Simulation summary

DFT-r2SCAN gives Cu8Zn (I4/mmm) a plasma frequency ωp of 8.26 eV, a root mean square (RMS) electron velocity on the Fermi surface of 10.3 ×10⁵ m/s, a ρ0 × λ of 7.73 ×10⁻¹⁶ Ω m², an ωp,min of 8.07 eV, a maximum plasma frequency of 8.63 eV and a ρλ product along the best axis of 7.24 ×10⁻¹⁶ Ω m². DFT-r2SCAN predicts that LiLaPu2N4 (Cmcm) has a plasma frequency ωp of 0.43 eV, a root mean square (RMS) electron velocity on the Fermi surface of 2.18 ×10⁵ m/s, a ρ0 × λ of 685 ×10⁻¹⁶ Ω m², an ωp,min of 0.10 eV, a maximum plasma frequency of 0.61 eV and a ρλ product along the best axis of 384 ×10⁻¹⁶ Ω m². DFT-r2SCAN predicts that Mn5PdPt6 (Immm) has a plasma frequency ωp of 3.09 eV, a root mean square (RMS) electron velocity on the Fermi surface of 3.72 ×10⁵ m/s, a ρ0 × λ of 21.1 ×10⁻¹⁶ Ω m², an ωp,min of 2.59 eV, a maximum plasma frequency of 3.79 eV and a ρλ product along the best axis of 14.5 ×10⁻¹⁶ Ω m². DFT-r2SCAN gives Fe2IrPt6 (Fmmm, orthorhombic) a plasma frequency ωp of 3.62 eV, a root mean square (RMS) electron velocity on the Fermi surface of 3.37 ×10⁵ m/s, a ρ0 × λ of 14.0 ×10⁻¹⁶ Ω m², an ωp,min of 3.19 eV, a maximum plasma frequency of 4.08 eV and a ρλ product along the best axis of 11.6 ×10⁻¹⁶ Ω m². DFT-r2SCAN gives CCeMo2Si2 (P4/mmm, tetragonal) a plasma frequency ωp of 2.66 eV, a root mean square (RMS) electron velocity on the Fermi surface of 3.07 ×10⁵ m/s, a ρ0 × λ of 23.3 ×10⁻¹⁶ Ω m², an ωp,min of 2.63 eV, a maximum plasma frequency of 2.67 eV and a ρλ product along the best axis of 22.7 ×10⁻¹⁶ Ω m². DFT-r2SCAN predicts that AlLa2Pd3Si4 (P-4m2, tetragonal) has a plasma frequency ωp of 4.40 eV, a root mean square (RMS) electron velocity on the Fermi surface of 6.01 ×10⁵ m/s, a ρ0 × λ of 16.7 ×10⁻¹⁶ Ω m², an ωp,min of 2.42 eV, a maximum plasma frequency of 5.12 eV and a ρλ product along the best axis of 12.8 ×10⁻¹⁶ Ω m². DFT-r2SCAN predicts that ZnPtRh2O6 (Cmmm) has a plasma frequency ωp of 2.12 eV, a root mean square (RMS) electron velocity on the Fermi surface of 2.00 ×10⁵ m/s, a ρ0 × λ of 27.0 ×10⁻¹⁶ Ω m², an ωp,min of 1.27 eV, a maximum plasma frequency of 3.06 eV and a ρλ product along the best axis of 17.0 ×10⁻¹⁶ Ω m². DFT-r2SCAN predicts that AuNi5Zn6 (Cmmm, orthorhombic) has a plasma frequency ωp of 6.44 eV, a root mean square (RMS) electron velocity on the Fermi surface of 8.55 ×10⁵ m/s, a ρ0 × λ of 10.4 ×10⁻¹⁶ Ω m², an ωp,min of 5.45 eV, a maximum plasma frequency of 8.01 eV and a ρλ product along the best axis of 6.80 ×10⁻¹⁶ Ω m². r2SCAN+rVV10 gives CaRhSb2 (R3m, rhombohedral) a plasma frequency ωp of 3.52 eV, a root mean square (RMS) electron velocity on the Fermi surface of 5.37 ×10⁵ m/s, a ρ0 × λ of 22.5 ×10⁻¹⁶ Ω m², an ωp,min of 2.65 eV, a maximum plasma frequency of 3.88 eV and a ρλ product along the best axis of 18.1 ×10⁻¹⁶ Ω m². DFT-r2SCAN gives Ti3Ru4Sn (Pmmm) a plasma frequency ωp of 2.14 eV, a root mean square (RMS) electron velocity on the Fermi surface of 4.57 ×10⁵ m/s, a ρ0 × λ of 51.8 ×10⁻¹⁶ Ω m², an ωp,min of 1.58 eV, a maximum plasma frequency of 2.81 eV and a ρλ product along the best axis of 32.8 ×10⁻¹⁶ Ω m². DFT-r2SCAN gives CPtV2 (R-3m, rhombohedral) a plasma frequency ωp of 5.56 eV, a root mean square (RMS) electron velocity on the Fermi surface of 4.98 ×10⁵ m/s, a ρ0 × λ of 8.37 ×10⁻¹⁶ Ω m², an ωp,min of 3.28 eV, a maximum plasma frequency of 6.40 eV and a ρλ product along the best axis of 6.33 ×10⁻¹⁶ Ω m². DFT-r2SCAN gives As4HfNi2Pd2TiZr (Pm, monoclinic) a plasma frequency ωp of 1.17 eV, a root mean square (RMS) electron velocity on the Fermi surface of 2.38 ×10⁵ m/s, a ρ0 × λ of 94.2 ×10⁻¹⁶ Ω m², an ωp,min of 1.05 eV, a maximum plasma frequency of 1.28 eV and a ρλ product along the best axis of 79.2 ×10⁻¹⁶ Ω m². DFT-r2SCAN gives AgGa3Sc2 (P3m1, trigonal) a plasma frequency ωp of 2.48 eV, a root mean square (RMS) electron velocity on the Fermi surface of 4.51 ×10⁵ m/s, a ρ0 × λ of 37.0 ×10⁻¹⁶ Ω m², an ωp,min of 1.67 eV, a maximum plasma frequency of 2.80 eV and a ρλ product along the best axis of 29.7 ×10⁻¹⁶ Ω m². DFT-r2SCAN predicts that C3NbTi2 (Pnma, orthorhombic) has a plasma frequency ωp of 4.78 eV, a root mean square (RMS) electron velocity on the Fermi surface of 5.87 ×10⁵ m/s, a ρ0 × λ of 13.2 ×10⁻¹⁶ Ω m², an ωp,min of 4.43 eV, a maximum plasma frequency of 5.19 eV and a ρλ product along the best axis of 11.5 ×10⁻¹⁶ Ω m². DFT-r2SCAN gives P3V4 (C2/m, monoclinic) a plasma frequency ωp of 1.80 eV, a root mean square (RMS) electron velocity on the Fermi surface of 1.78 ×10⁵ m/s, a ρ0 × λ of 29.2 ×10⁻¹⁶ Ω m², an ωp,min of 1.61 eV, a maximum plasma frequency of 2.07 eV and a ρλ product along the best axis of 24.5 ×10⁻¹⁶ Ω m². DFT-r2SCAN gives AuGe3La4 (Pmm2, orthorhombic) a plasma frequency ωp of 1.90 eV, a root mean square (RMS) electron velocity on the Fermi surface of 2.77 ×10⁵ m/s, a ρ0 × λ of 41.1 ×10⁻¹⁶ Ω m², an ωp,min of 1.29 eV, a maximum plasma frequency of 2.41 eV and a ρλ product along the best axis of 28.5 ×10⁻¹⁶ Ω m².